First-principles data

## In2NP (R3m)
PBEsol results
bulk modulus: 86 GPa

## CaGaGeH (P3m1)
PET-OMAD-S (machine-learned potential) results
bulk modulus: 54 GPa

## HfSiC2 (P3m1), +3% uniaxial strain parallel to [1-100]
LDA results
hole mass (harmonic mean over directions): 0.928 m_e
energy relative to the unstrained cell: 7.133 meV/atom
uniaxial stress, positive in tension: 5.965 GPa

## SnSi7 (P3m1)
PBEsol results
density of states within about 0.2 eV of the Fermi level: 0.108 states/eV per atom
shear modulus (Hill average): 45.86 GPa
Young's modulus (Hill average): 116.1 GPa
elastic constant C11: 143.8 GPa
elastic constant C12: 63.06 GPa
elastic constant C13: 35.19 GPa

## YAuSn (P63mc)
PBEsol+SOC results
remark: doubtful: it includes the strain energy of another functional's geometry
formation energy: -0.9 eV per atom

## ZnIn2 (Fm-3m), in the AuIn2 lattice
PBE+SOC results
remark: doubtful
mean Fermi velocity: 13.04 10⁵ m/s

## GeSi3 (P-4m2), -2.4% biaxial strain in the (001) plane
HSE06 results
computed smallest direct gap: 1.591 eV

## ScMgGe (P63/mmc)
PBEsol results
formation energy: -0.5 eV per atom